* YCuW2O8 in P-1, #2, substitutional F impurity at the O site, 2i site at (0.49, 0.27, 0.07): r2SCAN with HSE06 band edges transition level above valence band (+1/0) 1.42 eV, transition level below conduction band (+1/0) 0.94 eV
* HfO2 in Pca21, La on Hf's site next to Si on Hf's site: r2SCAN (remark: some electrons of La_Hf–Si_Hf(-3) may be the host's own) transition level above valence band (-1/-3) 4.52 eV